DFT results

Mn2Ba3As2Te2 in R-3m was studied in hybrid DFT (HSE06), where its E_f equals -1.4 eV/atom.
TiW2O7 in P1 was studied in r2SCAN+U+rVV10, where its E_f equals -2.4 eV/atom.
Within DFT (r2SCAN), ReMo2Ba4O12 in R-3m is found to have a G of 62 GPa and a tensile modulus of 158 GPa.
Within DFT (r2SCAN), the (411) surface plane of Fe8Mn in I4/mmm is found to have a γ_surf of 2.5 J/m2.
CuLaBaF7 in P1 was studied in DFT (r2SCAN), where its calculated lowest direct bandgap equals 1.46 eV.
Ag4P3 in P1 was studied in r2SCAN+rVV10, where its cell volume per atom equals 18 Å3/atom.
Nb4Ge3 in P-3m1 was studied in DFT (r2SCAN), where its cell volume per atom equals 17 Å3/atom.
Within DFT (r2SCAN), Zn3O in C2 is found to have an E_f of -0.8 eV/atom.
Within DFT (r2SCAN), WAlAuO6 in P222 is found to have a magnetization M of 0.0 Bohr magnetons per atom.
Within DFT (r2SCAN), PtBa2SiO6 in P-3m1 is found to have an E_f of -2.4 eV/atom.
Within r2SCAN+rVV10, the (001) surface plane of NH4Cu2F5·NH3 in Cc (remark: perhaps lowered by a distortion) is found to have a γ_surf of 0.4 J/m2.
Within DFT (r2SCAN), Ga6Se in P21/c is found to have a density ρ of 5.55 g/cm³, an energy relative to competing phases of 65 meV/atom, an atomisation energy per atom of 2.93 eV/atom and a density of states at the Fermi level of 0.18 per eV per atom.
LiC3F18P in P-1 was studied in G0W0 from r2SCAN, where its calculated Eg^dir (G0W0+SOC) equals 14.03 eV and its calculated minimum direct gap minus fundamental gap from G0W0 with spin-orbit coupling equals 0.00 eV.
SnMgO in I4/mmm was studied in r2SCAN+rVV10, where its cell volume per atom equals 16 Å3/atom.
The (107) surface plane of Au4Pd2V5 in I4/mmm was studied in DFT (r2SCAN), where its γ_surf equals 1.6 J/m2.
Within DFT (r2SCAN), TiVN2 in R-3m (no spin) is found to have a density ρ of 5.83 g/cm³, an atomisation energy per atom of 6.29 eV/atom and a density of states at the Fermi level of 0.539 per eV per atom.